Calculated properties

r²SCAN0 run on HfTiGe2O8 [#2] (remark: doubtful: it includes the strain energy of another functional's geometry) finished: E_mix (ref. TiGeO4 and HfGeO4, both P21/c) = 7.192 meV/atom